DFT results

We ran r2SCAN meta-GGA on HfScIr$_{2}$ (Fm$\bar{3}$m) (remark: doubtful: the cell is unstable against strain in DFT) and found that its C$_{11}$ is 134.0 GPa, its C$_{12}$ is 228.4 GPa and its C$_{44}$ is 82.27 GPa. When Zr$_{4}$NO (Pmmm) is calculated with r2SCAN meta-GGA, the density of states within about 0.4 eV of the Fermi energy is 0.445 states/eV per atom and the relative energy E$_{rel}$ (reference: I41md ordering) is 1.770 meV atom⁻¹. When Cu$_{2}$CdTiTe$_{4}$ (I$\bar{4}$2m) is calculated with DFT (PBEsol), the electron band mass is 0.73 m_0. When IrAlO$_{4}$ (Cmmm) is calculated with AM05, the computed bandgap energy is 0.00 eV. When PtNi2CuCo4 (P4mm) is calculated with vdW-DF-cx (remark: doubtful: it includes the strain energy of another functional's geometry), the formation enthalpy is 0.08 eV atom⁻¹. We ran DFT (PBEsol) on Hf2CrMn (Fm-3m) and found that its volume is 15.9 A^3/atom. We ran r2SCAN meta-GGA on TiZr3S6Se2 (R-3m) and found that its unit-cell edge length a is 7.501 Å, its c is 17.39 Å, its density ρ is 3.949 g/cc and its average nearest-neighbor distance is 2.523 Å. When NbC$_{2}$ (P6/mmm) (in the NbB$_{2}$ lattice) is calculated with HSEsol, the computed bandgap energy is 0.00 eV. We ran PET-OMat-S (machine-learned potential) on Zr$_{4}$RuPd (P4/mmm) and found that its B$_{0}$ is 124 GPa. We ran HSE06 hybrid DFT on MgHg$_{2}$ZnTe$_{4}$ (P$\bar{4}$m2) ([001] axis strained by +1%, remaining dimensions unchanged) and found that its average nearest-neighbor distance is 2.773 Å, its shortest Hg–X distance (X in the first shell) is 2.840 Å and its distance from mercury to the furthest atom in its first coordination sphere is 2.842 Å. When C$_{6}$H$_{18}$Cr$_{2}$N$_{12}$ (R$\bar{3}$) (+0.8% axial strain in the [1$\bar{1}$00] direction) is calculated with HSE06 hybrid DFT, the maximum site-projected spin moment is 2.732 Bohr magnetons. When Zr$_{4}$MnPdP$_{2}$ (Pm) is calculated with DFT-LDA, the magnetic moment is 0.15 μB per atom.